Computed values

vdW-DF2 run on orthorhombic N2ScTi2 (No. 71), (010) surface, 10.3 Å thick (remark: doubtful: it includes the strain energy of another functional's geometry) finished: surface energy = 1.54 J/m²
EAM (force field) run on tetragonal MgNiPt2 (No. 139) (remark: doubtful: it relaxed to a cell whose proportions differ from the given one's by over 8%) finished: lowest optical phonon at the zone centre (negative if imaginary) = 112.5 cm⁻¹